1. formation of Al(CH3)2* and H* from AlH(CH3)2* on the Al/Ir-terminated IrAl(110) slab with PF3 preadsorbed at a surface density of 2.9 nm⁻², in-plane cell area 1.02 nm²: r2SCAN+rVV10//rev-vdW-DF2 (remark: this method puts whole depositions too far uphill; a bond is so stretched that an adsorbate may be little more than its pieces) reaction energy E_rxn, non-interacting separate adsorbates -0.27 eV
2. gaseous AlH2(SiMe3), name: dihydrido(trimethylsilyl)aluminium: G0W0@ωB97X-D3(BJ)//ωB97X-D3(BJ) (remark: not checked against measurements) ionisation energy of occupied level 8, counted from the highest, degenerate levels grouped 14.4 eV, ionisation energy of occupied level 9, counted from the highest, degenerate levels grouped 14.7 eV, ionisation energy of occupied level 10, counted from the highest, degenerate levels grouped 15.8 eV, ionisation energy of occupied level 11, counted from the highest, degenerate levels grouped 22.0 eV, ionisation energy of occupied level 12, counted from the highest, degenerate levels grouped 22.9 eV
3. In-Zn-O in the amorphous phase (In:Zn at. ratio 1:1), O atom (bonded to 2 In and 1 Zn; 3.14 Å from the defect) at interstitial H (charge -1; as a hydroxyl; nearest metals Zn at 2.6 Å, Zn at 2.6 Å, In at 2.7 Å, In at 2.7 Å and Zn at 3.0 Å): LAK on r2SCAN geometries (remark: such values missed their lab check; a learned potential made the glass; it may ionize in a larger cell; metals trap two of the electrons, and in HSE06 such forms are almost never as stable as charge +1; includes a lasting rearrangement of the glass) C_Q (e²qQ/h) of ¹⁷O 4.86 MHz
4. restructured form of amorphous SiO2 with F, one impact of a neutral 5 eV Cl atom, perpendicular impact, aimed 0.56 Å laterally from a F atom lying 1.4 Å beneath the top and 0.92 Å from a Si atom 2.3 Å beneath the top, 0 K slab: r2SCAN molecular dynamics (remark: not checked against measurements; one trajectory, not a mean; a learned potential made the glass) angle of emergence of the backscattered Cl from the normal 9 degrees, Cl scattering angle on reflection (0 = undeflected) 171 degrees
5. a shorted capacitor of polar (Pca21) Hf0.5Zr0.5O2 (001) between N-ended TiN(111) electrodes, 8 cation planes thick, ordered alloy, rock-salt TiN strained to fit the film, abrupt single-domain model, polarization counted from cubic fluorite, with 1/2 H added for each outermost cation at its top interface, polarized toward the top interface: PBEsol on r2SCAN+rVV10 geometries (remark: not checked against measurements; an electrode reconstructed) out-of-plane electric field in the film (negative when opposite to the polarization) 7.1 MV/cm
6. pre-reaction complex of the gas-phase ligand exchange WH2(O)F2 + BH3 → WH3(O)F + BH2F, total electron spin 0: ωB97X-D3(BJ) d(W–F) for the bond broken by the reaction 1.87 Å, bond order (Mayer) of the W–F bond broken on going from reactants to products 1.01, d(B–H) for the bond broken by the reaction 1.25 Å, bond order (Mayer) of the B–H bond broken on going from reactants to products 0.71, W–H distance (bond formed in the reaction) 2.08 Å, MBO of the W–H bond that forms in the reaction 0.23
7. wurtzite BeO [P63mc], B on Be's site next to interstitial H, in its lowest form at each charge: r²SCAN (remark: not checked against measurements) lowest principal value of the force dipole tensor at defect charge q = -2, Fermi level at the top of the valence band (positive when it dilates the crystal) 6.8 eV, elastic dipole P_mid (intermediate eigenvalue, positive for outward expansion of the crystal), charge -2, EF = VBM 26.1 eV, largest eigenvalue of the defect force-dipole tensor at charge -2, with the Fermi level at the valence band edge (positive when the defect expands the lattice) 34.2 eV
8. the product complex of the gas-phase ligand exchange Ru(Me-amd)2(CO)2 + SiH2I2 → Ru(Me-amd)I(CO)2 + SiH2IN(C(CH3)(NCH3))(CH3), singlet; Me-amd: N,N'-dimethylacetamidinate: PW6B95-D3(BJ)//ωB97X-D3(BJ) (remark: not checked against measurements) ΔH_298 with respect to the isolated reactants -130.0 kJ mol⁻¹
9. T-phase (P42/nmc) Hf0.5Zr0.5O2 (001) film with 6 layers of metal ions and vacuum on both sides, indexed using lattice parameters 3.6, 3.6 and 5.2 Å, alternating planes of hafnium and zirconium, uptake of 1 NH3 per 26 Å² cell on each face: HSE06 on r2SCAN+rVV10 geometries (remark: not checked against measurements; the film left that phase as it relaxed, and what it became depends on the search; the bare film is only metastable) binding energy per adsorbed NH3 relative to the pristine film (negative for favorable binding) -1.437 eV
10. In-Zn-O in the amorphous phase (In:Zn at. ratio 5:1), O atom (neighbours In at 2.06 Å (which has 5 O), In at 2.09 Å (4 O), In at 2.10 Å (5 O); 2.63 Å from the defect) at interstitial H (charge -1; as H on metal; nearest metals Zn at 1.8 Å, In at 2.0 Å, In at 3.3 Å, In at 3.3 Å and In at 3.4 Å): r²SCAN (remark: not checked against measurements; a learned potential made the glass; usually not the lowest form at this charge; without the cell's charged background, about 0.2 eV higher per unit of positive charge; with the core hole its sign may differ) initial-state O 1s core-level binding energy shift relative to the O average in the defect-free film -0.06 eV, initial-state O 1s core-level shift (CLS) from the same atom's binding energy in the pristine structure -0.49 eV
11. wurtzite AlN [P63mc], W on Al's site, charge +1, spin 1, about C3v symmetry, nucleus: N with 3 Al at 1.90 to 1.92 Å and 1 W at 1.97 Å, 1.97 Å from the atom with the most spin, mean of 3 alike: HSE06 nitrogen-14 hyperfine interaction tensor eigenvalue closest to zero 1.42 MHz, ¹⁴N HFC principal value Aii (second largest in magnitude) -2.64 MHz, largest-magnitude principal component of the nitrogen-14 hyperfine interaction -3.64 MHz, core spin-polarisation contribution to the ¹⁴N Fermi contact term -1.00 MHz
12. Cl-covered Co(0001) at a coverage of 9.5 Cl atoms/nm², starting from the clean surface, removal of one surface atom as Co(g), surface area of 0.63 nm² per cell: r2SCAN+rVV10 (remark: not checked against measurements; an upper bound) ΔE_removal at the most favorable site found, with any ligands drawn from the surface 5.39 eV
13. amorphous In-Ga oxide (In:Ga = 2:1), O atom (bonded to 2 In and 1 Ga; 3.61 Å from the defect) at interstitial H (charge -1; as H on metal; nearest metals Ga at 1.7 Å, In at 1.9 Å, In at 2.9 Å, In at 3.2 Å and Ga at 3.6 Å): LAK on r2SCAN geometries (remark: such values missed their lab check; a learned potential made the glass; usually not the lowest form at this charge) C_Q (e²qQ/h) of ¹⁷O 5.10 MHz
14. Si2N2O (amorphous), one N2 molecule, at one cell's bottleneck, in a ring of 7 Si, 5 N and 2 O atoms, centred 1.54 Å from the nearest atom of the undisturbed glass, closest contact N to O 2.27 Å: transition-state theory on r2SCAN+rVV10 (remark: not checked against measurements; a learned potential made the glass; for the intact gas, which may also react with the glass; uncertain by an order of magnitude or more; a real film may be far more permeable) log₁₀[P/(mol m⁻¹ s⁻¹ Pa⁻¹)] (that cell, dilute gas, 25 °C) -90.7, log₁₀[P/(mol m⁻¹ s⁻¹ Pa⁻¹)] (that cell, dilute gas, 200 °C) -62.9, log₁₀[P/(mol m⁻¹ s⁻¹ Pa⁻¹)] (that cell, dilute gas, 400 °C) -48.7, log₁₀[P/(mol m⁻¹ s⁻¹ Pa⁻¹)] (that cell, dilute gas, 900 °C) -34.3
15. first intermediate in the aqueous cleavage of the Si-N bond of SiCl(OH)2-NHSiH3 (a cluster model of nitride with leftover Cl) by H2F3⁻, 3 further explicit waters, etchant at 1 mol/L, associative path; at this point: adduct: ωB97M-V/SMD//B3LYP-D4 Wiberg bond index of the Si–N bond to the leaving group 0.79, charge of the central Si in Knizia's intrinsic atomic orbital scheme 1.80 e, net atomic charge of the leaving N from IAO population analysis -1.19 e, bond order (Wiberg) of the new Si–F linkage 0.49
16. amorphous Ga-Zn oxide (Ga:Zn = 1:2), O vacancy holding one H (charge 0; as H on metal; the missing O was bonded to 2 Ga and 1 Zn; nearest metals Zn at 1.6 Å, Ga at 2.0 Å, Ga at 2.6 Å, Ga at 3.2 Å and Zn at 3.2 Å): r²SCAN (remark: not checked against measurements; a learned potential made the glass; it may ionize in a larger cell; this form is never the stable one in HSE06) standard deviation σ of the entire In, Ga and H hyperfine pattern in ESR 69.8 mT, rms EPR linewidth ΔB_rms (whole pattern, In, Ga and H hyperfine structure, top-contributing nucleus left out) 5.5 mT, spin participation ratio (as a fraction of a cell of about 160 atoms) 0.054
17. Mo-site-doped 2H-MoTe2 (P63/mmc) with an atomic ratio Hf/(Mo + Hf) of 4.17% (5.4×10²⁰ cm⁻³), bulk vdW solid, neutral dopant array, undoped-host lattice parameters from r2SCAN+rVV10, site point group mm2, SOC off: LAK on r2SCAN+rVV10 geometries (remark: not checked against measurements; another form is close in energy, and other methods may prefer it) Hf contribution to the conduction band minimum 0.6 %, spin splitting at the bottom of the conduction band (E_minority − E_majority) 0.071 eV
18. layered hexagonal Al0.67Sc0.33N with its layers held flat and P on 2.08% of the anion sites, fully relaxed Al32Sc16PN47 supercell, one special quasi-random structure: r²SCAN (remark: not checked against measurements) a-axis lattice parameter 3.441 Å, c-axis lattice constant 4.345 Å
19. clean β-Si3N4(0001) surface, F atom (bonded to C, and to Si of the surface) of intact adsorbed hexafluorobutadiene, surface coverage 0.67 nm⁻²: r2SCAN on r2SCAN+rVV10 geometries (remark: the surface is metastable, as it has a lower form; at best metastable, as a reacted form is lower) F Bader charge (ground state) -0.70 e
20. θ-Al2O3, Hf_Al–Hf_Al complex, charge +1, spin 1/2, on the Al site with 6 O at a mean 1.93 Å and the Al site with 6 O at a mean 1.93 Å, about Cs symmetry, nucleus: Al with 6 O at 1.83 to 2.05 Å, 3.15 Å from the atom with the most spin: HSE06 (remark: the isotropic part lacks core polarization) ²⁷Al principal hyperfine constant Aii (smallest in magnitude) 7.64 MHz, intermediate-magnitude principal value of the ²⁷Al hyperfine tensor 7.68 MHz, largest-magnitude principal value of the ²⁷Al hyperfine tensor 9.13 MHz
21. Mn in place of Mo at the coincidence heterointerface of tetragonal MoSi2(110) and Si-terminated zinc-blende (3C) SiC(111), one impurity atom per 0.71 nm², near-coincidence match of 4:9 surface cells, in-plane rotation 0.1°, misfit accommodated by straining SiC -2% and -2.3%: RPBE (remark: not checked against measurements; an idealized interface, with no sites tried inside the SiC) E_seg,min (from a substitutional site in bulk MoSi2, negative if bound) -1.17 eV
22. ligand-exchange pathway from SiHCl(CH3)2 + AlH3 to SiH2ClCH3 + AlH2(CH3) in the gas phase: r2SCAN-D4//ωB97X-D3(BJ) (remark: not checked against measurements) enthalpy of reaction at 298 K 6.6 kJ mol⁻¹
23. wurtzite GaN, Be_i–B_Ga complex, charge 0, C1 but nearly Cs symmetry, local vibrational mode: the 8th highest of 13, mostly of atoms other than the defect's B and Be, in a phonon gap: r²SCAN fraction of the mode's kinetic energy localized on the defect's Be atom 0.04
24. 4H-SiC [P6_3mc], H_i–Ti_Si complex, 4H, k site of the Si sublattice, charge state 0 with S = 1/2, near-Cs symmetry: DD-PBE0 on HSE06 geometries (remark: this charge is never the stable one) spin population summed over all C atoms 0.12 electrons, spin population summed over all H atoms 0.05 electrons, spin population summed over all Si atoms 0.11 electrons, spin population summed over all Ti atoms 0.72 electrons
25. P/Mo3Si(110) (Si-terminated surface), phosphorus in the energetically favored site, area density 1.5 nm⁻²: rev-vdW-DF2 P height above the topmost atoms of the clean surface 1.35 Å, d_min(P–Si) 2.46 Å, d_min(P–Mo) 2.49 Å, Bader charge on P -0.64 e
26. reaction Rh(CH2CHCHCH2)(Cp)* → Rh(CH2CHCCH2)(Cp)* + H* on Rh(211) precovered with 7.9 NH per nm², in-plane cell area 1.78 nm²: optB88-vdW//rev-vdW-DF2 (remark: the same calculation in rev-vdW-DF2 missed its lab check on clean surfaces' barriers) activation energy from the adsorbed reactant 0.88 eV, transition-state energy referenced to the vapour-phase reactant -0.27 eV
27. diamond cubic Si, V_Si–Bi_Si complex, charge +1, spin 1, about Cs symmetry, nucleus: Si with 3 Si at 2.34 to 2.36 Å and 1 Bi at 2.74 Å, 4.5 Å from the atom with the most spin, mean of 2 alike: HSE06 (remark: the ground state is unsure) net spin within the atom's Voronoi cell 0.120 electrons, integrated s spin density inside the atomic PAW sphere 0.007 electrons, PAW-sphere p spin population of the atom 0.045 electrons
28. •Si≡Si3 defect near the Al2O3/Si(001) interface, 0.5 Å into the Si from interface 2, the lower (001) face of Si against Al2O3, total charge 0, reaction: Si-H + HF → Si-F + H2: r²SCAN (remark: one path at one site in one model; not checked against measurements) Ea,fwd 1.30 eV, energy of the transition state relative to the final state 1.83 eV, reaction energy, ΔE -0.54 eV
29. NiF2(110), reaction NiBr* + F* → Ni vacancy + NiFBr(g) at a top Ni atom (originally bonded to 5 F), 1.20 nm² cell: RPBE//r2SCAN+rVV10 (remark: not checked against measurements; a state may be metastable) etch product desorption energy 1.83 eV
30. zinc-blende InP [F-43m], C on P's site next to P on In's site, charge -1, C3v symmetry, local vibrational mode: the 2nd highest of 6, 2-fold degenerate: RPBE at r2SCAN's lattice harmonic wavenumber for a supercell of 64 lattice sites with single-k-point sampling 423 cm⁻¹
31. rhombohedral Bi2Te3, point defect Si_i: DD-RSH-CAM (remark: a lower state may be missing; a charge may not be stable; this method missed its lab check) most positive stable charge 4 e
32. isolated Ni adatom at a close-packed step edge of Cu(100): transition-state theory on PBEsol with r2SCAN+rVV10's prefactor (remark: the same calculation in r2SCAN+rVV10 missed its lab check on barriers; the prefactor is assumed, and may be tenfold off) Γex per path for step descent at 25 °C 3600 s⁻¹, Γex per path for step descent at 100 °C 240000 s⁻¹, Γex per path for step descent at 250 °C 2.8e+07 s⁻¹, Γex per path for step descent at 400 °C 4e+08 s⁻¹